First-principles data

| crystal | system | theory | remark | result |
|---|---|---|---|---|
| gas-phase reaction HfCl4 + Si(NH2)3 → HfCl3 + SiCl(NH2)3 | second reactant: a molecular model of a K centre, which is a threefold Si with an unpaired electron; surface modeled: silicon nitride | PW6B95-D3(BJ)//ωB97X-D3(BJ) | not checked against measurements; the saddle lies below the separated products; another of the model's groups binds in the highest saddle, which may lie too low; strong spin-orbit coupling is left out | activation enthalpy at 298 K (from separated reactants, doublet path) -74.2 kJ/mol |
| gas-phase oxidative addition Ir(acac)(cod) + HCl → IrH(acac)(cod)Cl | acac: acetylacetonate, cod: 1,5-cyclooctadiene | ωB97M-V//ωB97X-D3(BJ) | this method missed its lab check on activation energies | activation enthalpy at 298 K (from separated reactants, singlet path) 34.0 kJ/mol |
| gas-phase reaction MoCl5 + SiH(OSiH3)3 → MoHCl4 + SiCl(OSiH3)3 | second reactant: a molecular model of a hydride; surface modeled: silica | PBE0-D3(BJ)//ωB97X-D3(BJ) | not checked against measurements | activation enthalpy at 298 K (from separated reactants, doublet path) 20.6 kJ/mol |
| the gas-phase reaction B(NEt2)3 + H2O → B(NEt2)2(OH) + HNEt2 | - | r²SCAN-D4//PBE0-D3(BJ) | not checked against measurements; the barrier from the reactants' complex may be much higher | activation enthalpy at 298 K (one step, from separated reactants) 91.4 kJ/mol |
| gas-phase reaction Bi(OiPr)3 + NH3 → Bi(NH2)(OiPr)2 + iPrOH | - | CCSD(T)//PBE0-D3(BJ) | not checked against measurements; the barrier from the reactants' complex may be much higher | activation enthalpy at 298 K (one step, from separated reactants) 49.0 kJ/mol |
| the gas-phase reaction RhCl(CO)2 + H2 → RhH(CO)2 + HCl | - | ωB97M(2)//PBE0-D3(BJ) | not checked against measurements; the saddle lies below the separated products; a lower saddle may have been missed; oxidative addition wasn't searched | activation enthalpy at 298 K (one step, from separated reactants) 24.8 kJ/mol |
| protonolysis reaction WF6(g) + N2H4(g) → W(NH2NH)F5(g) + HF(g) | - | PBE0-D3(BJ)//ωB97X-D3(BJ) | the same calculation in ωB97M-V missed its lab check on activation energies | activation enthalpy at 298 K (from separated reactants, singlet path) 65.0 kJ/mol |
| gas-phase reaction Si(CH3)3(OCH3) + Si(NH2)(OSiH3)3 → Si(CH3)3(NHSi(OSiH3)3) + CH3OH | second reactant: a molecular model of an amino group on oxide; surface modeled: silicon oxynitride | PW6B95-D3(BJ)//ωB97X-D3(BJ) | not checked against measurements | activation enthalpy at 298 K (from separated reactants, singlet path) 126.3 kJ/mol |
| the gas-phase reaction Ir(C5Me5)(C2H4)2 + NH3 → Ir(NH2)(C2H4)2 + C5Me5H | - | r²SCAN-D4//ωB97M-V | not checked against measurements; the saddle lies below the separated products; the barrier from the reactants' complex may be much higher | activation enthalpy at 298 K (one step, from separated reactants) 165.3 kJ/mol |
| the gas-phase reaction Ba(dmap)2 + H2O → Ba(OH)(dmap) + Hdmap | dmap: 1-dimethylamino-2-propoxo | ωB97M-V//PBE0-D3(BJ) | not checked against measurements; the saddle lies below the separated products; the reactants first form a complex; the barrier from the reactants' complex may be much higher | activation enthalpy at 298 K (one step, from separated reactants) -75.9 kJ/mol; Gibbs energy of activation at 298 K and 1 bar (one step, from separated reactants) -32 kJ/mol; Gibbs energy of activation at 500 K and 1 bar (one step, from separated reactants) -1 kJ/mol; Gibbs energy of activation at 700 K and 1 bar (one step, from separated reactants) 29 kJ/mol |
| RuOF4 + H2 → RuH(OH)F4 (addition, gas phase) | - | PBE0-D3(BJ)//ωB97X-D3(BJ) | not checked against measurements; spin-contaminated | activation enthalpy at 298 K (from separated reactants, singlet path) 185.8 kJ/mol |
| gas-phase reaction AlEt2Cl + H2O → AlEt2(OH) + HCl | - | r²SCAN-D4//ωB97M-V | not checked against measurements; the saddle lies below the separated products; the reactants first form a complex; the barrier from the reactants' complex may be much higher | activation enthalpy at 298 K (one step, from separated reactants) -10.5 kJ/mol |
| ligand-exchange pathway from AlF3 + Si2H6 to AlHF2 + SiH3SiH2F in the gas phase | - | r²SCAN-D4//ωB97X-D3(BJ) | not checked against measurements; the saddle lies below the separated products | activation enthalpy at 298 K (from separated reactants, singlet path) 23.9 kJ/mol |
| the gas-phase reaction SiH3(iPr) → SiH2 + C3H8 | - | PBE0-D3(BJ) | the same calculation in ωB97M-V missed its lab check | activation enthalpy at 298 K (one step) 268.7 kJ/mol; activation entropy at 298 K and 1 bar (one step) 4 J/(mol K) |
| gas-phase reaction Hf(MeCp)2(CH3)2 + cyclo[OSiH2OSiH2OSiH2] → Hf(OSiH2OSiH2OSiH2CH3)(MeCp)2(CH3) | second reactant: a molecular model of a siloxane ring of three Si; surface modeled: silica | ωB97M-V//ωB97X-D3(BJ) | not checked against measurements | activation enthalpy at 298 K (from separated reactants, singlet path) 64.7 kJ/mol |
| the gas-phase reaction BMe2(OiPr) → BHMe2 + Me2CO | - | ωB97M-V//PBE0-D3(BJ) | not checked against measurements | activation enthalpy at 298 K (one step) 202.7 kJ/mol; Gibbs energy of activation at 298 K and 1 bar (one step) 204 kJ/mol; Gibbs energy of activation at 500 K and 1 bar (one step) 205 kJ/mol; Gibbs energy of activation at 700 K and 1 bar (one step) 205 kJ/mol |
| gas-phase reaction ReF6 + NH3 → ReF5(NH2) + HF | - | ωB97M-V//PBE0-D3(BJ) | not checked against measurements; spin-orbit coupling is treated only roughly; the barrier from the reactants' complex may be much higher | activation enthalpy at 298 K (one step, from separated reactants) 63.2 kJ/mol; Gibbs energy of activation at 298 K and 1 bar (one step, from separated reactants) 109 kJ/mol; Gibbs energy of activation at 500 K and 1 bar (one step, from separated reactants) 141 kJ/mol; Gibbs energy of activation at 700 K and 1 bar (one step, from separated reactants) 173 kJ/mol |
| gas-phase reaction PH2(vinyl) → PH + C2H4 | - | r²SCAN-D4//PBE0-D3(BJ) | not checked against measurements; the saddle lies below the separated products; the products need a change of spin | activation enthalpy at 298 K (one step) 184.0 kJ/mol |
| the gas-phase reaction cyclo[C(CH2CH3)(SiH3)CHCHCHCH] → cyclo[C(CHCH3)CHCHCHCH] + SiH4 | - | PBE0-D3(BJ) | the same calculation in ωB97M-V missed its lab check on main-group barriers | activation enthalpy at 298 K (one step) 267.2 kJ/mol; activation entropy at 298 K and 1 bar (one step) -2 J/(mol K) |
| gas-phase protolysis Pt(MeCp)(CH3)3 + H2O2 → Pt(MeCp)(CH3)2(OOH) + CH4 | - | r²SCAN-D4//ωB97X-D3(BJ) | the same calculation in ωB97M-V missed its lab check on activation energies | activation enthalpy at 298 K (from separated reactants, singlet path) 120.4 kJ/mol |
| protonolysis reaction Rh(CH2CHCH2)(CO)2(g) + CH3OH(g) → Rh(CH3O)(CO)2(g) + CH3CHCH2(g) | - | PBE0-D3(BJ)//ωB97X-D3(BJ) | the same calculation in ωB97M-V missed its lab check on activation energies; the saddle lies below the separated products | activation enthalpy at 298 K (from separated reactants, singlet path) 46.5 kJ/mol |
| gas-phase reaction Ta(NtBu)(NMe2)3 + HF → Ta(NtBu)F(NMe2)2 + HNMe2 | - | ωB97M-V//PBE0-D3(BJ) | not checked against measurements; the reactants first form a complex; the barrier from the reactants' complex may be much higher | activation enthalpy at 298 K (one step, from separated reactants) -29.7 kJ/mol; Gibbs energy of activation at 298 K and 1 bar (one step, from separated reactants) 13 kJ/mol; Gibbs energy of activation at 500 K and 1 bar (one step, from separated reactants) 42 kJ/mol; Gibbs energy of activation at 700 K and 1 bar (one step, from separated reactants) 72 kJ/mol |
| the gas-phase reaction SiCl(CH3)3 + Si(OH)(CH3)(OSiH3)2 → Si(CH3)(OSiH3)2(OSi(CH3)3) + HCl | second reactant: a molecular model of a silanol beside a methyl; surface modeled: a low-k organosilicate | r²SCAN-D4//ωB97X-D3(BJ) | not checked against measurements | activation enthalpy at 298 K (from separated reactants, singlet path) 95.3 kJ/mol |
| the gas-phase reaction SiH2Br2 + HF → SiH2FBr + HBr | - | PBE0-D3(BJ) | not checked against measurements; the barrier from the reactants' complex may be much higher | activation enthalpy at 298 K (one step, from separated reactants) 92.9 kJ/mol; activation entropy at 298 K and 1 bar (one step, from separated reactants) -135 J/(mol K) |
| the gas-phase reaction BHBr2 → BBr + HBr | - | PBE0-D3(BJ)//ωB97M-V | the same calculation in ωB97M-V missed its lab check on main-group barriers; the saddle lies below the separated products | activation enthalpy at 298 K (one step) 327.1 kJ/mol |
| gas-phase reaction Si2Cl6 + NH3 → Si(SiCl3)Cl2(NH2) + HCl | - | ωB97M-V//PBE0-D3(BJ) | not checked against measurements; the barrier from the reactants' complex may be much higher | activation enthalpy at 298 K (one step, from separated reactants) 40.4 kJ/mol; Gibbs energy of activation at 298 K and 1 bar (one step, from separated reactants) 84 kJ/mol; Gibbs energy of activation at 500 K and 1 bar (one step, from separated reactants) 115 kJ/mol; Gibbs energy of activation at 700 K and 1 bar (one step, from separated reactants) 144 kJ/mol |
| gas-phase reaction PH2(hmds) → PH + SiMe3(NHSiMe3) | hmds: bis(trimethylsilyl)amido | CCSD(T)//PBE0-D3(BJ) | not checked against measurements; the products need a change of spin | activation enthalpy at 298 K (one step) 225.0 kJ/mol |
| the gas-phase reaction TaCl4(NEtMe) → TaCl4(NHMe) + C2H4 | - | CCSD(T)//PBE0-D3(BJ) | not checked against measurements | activation enthalpy at 298 K (one step) 260.5 kJ/mol |
| gas-phase reaction Hf(NMe2)3(OEt) → Hf(NMe2)3(OH) + C2H4 | - | ωB97M-V//PBE0-D3(BJ) | not checked against measurements | activation enthalpy at 298 K (one step) 276.9 kJ/mol; Gibbs energy of activation at 298 K and 1 bar (one step) 279 kJ/mol; Gibbs energy of activation at 500 K and 1 bar (one step) 280 kJ/mol; Gibbs energy of activation at 700 K and 1 bar (one step) 280 kJ/mol |
| ligand-exchange pathway from BBr3 + SiH2Cl2 to BBr2Cl + SiH2BrCl in the gas phase | - | ωB97M-V//ωB97X-D3(BJ) | not checked against measurements | activation enthalpy at 298 K (from separated reactants, singlet path) 104.5 kJ/mol |
| the gas-phase reaction W(NEtMe)6 + NH3 → W(NH2)(NEtMe)5 + HNEtMe | - | PBE0-D3(BJ) | not checked against measurements; the barrier from the reactants' complex may be much higher | activation enthalpy at 298 K (one step, from separated reactants) 254.2 kJ/mol; activation entropy at 298 K and 1 bar (one step, from separated reactants) -187 J/(mol K) |
| the gas-phase reaction Pb(NEtMe)4 → Pb(NHMe)(NEtMe)3 + C2H4 | - | ωB97M-V//PBE0-D3(BJ) | not checked against measurements | activation enthalpy at 298 K (one step) 256.2 kJ/mol; Gibbs energy of activation at 298 K and 1 bar (one step) 256 kJ/mol; Gibbs energy of activation at 500 K and 1 bar (one step) 256 kJ/mol; Gibbs energy of activation at 700 K and 1 bar (one step) 256 kJ/mol |